Within rev-vdW-DF2, the reaction Me-amd* → CH3NC(CH3)NCH2* + H* on Ru(10-15) precovered with 23.6 B per nm² (1.35 nm² cell, Me-amd: N,N'-dimethylacetamidinate) (remark: not checked against measurements; the surface itself rearranges; the layer rearranges into a higher form than its reference, and a lower one may exist; the search may have missed a lower arrangement of the layer) is found to have an energy change of the surface reaction, each species adsorbed on its own of -0.91 eV.

The reaction CH3* + H* → CH4(g) (recombinative desorption) at two bonded surface atoms (Al-CH3 and As-H) on otherwise clean AlAs(110) (1.36 nm² cell) was studied in RPBE//r2SCAN+rVV10 (remark: not checked against measurements), where its E(separated products) − E(initial state) equals -0.43 eV, its energy of reaction to the adsorbed products, without desorption equals -0.28 eV and its desorption energy of the gas-phase product equals -0.14 eV.

Within r2SCAN+rVV10, the reaction H2O(g) + C2H5* → OH* + C2H6(g) (exchange with a surface group; the molecule's H atom bonds to the surface group's C atom, and the rest of the molecule stays on the surface) at a surface Al atom on AlN (10-10) surface, otherwise clean (H on an adjacent N, 1.23 nm² surface cell) (remark: not checked against measurements) is found to have an E(separated products) − E(separated reactants) of -1.30 eV.

the reaction NH3* → NH2* + H* on Ir(111) precovered with 9.7 O per nm² (1.03 nm² cell) was studied in optB88-vdW//rev-vdW-DF2 (remark: not checked against measurements; the layer rearranges into a higher form than its reference, and a lower one may exist; the search may have missed a lower arrangement of the layer), where its energy change of the surface reaction, each species adsorbed on its own equals 1.57 eV.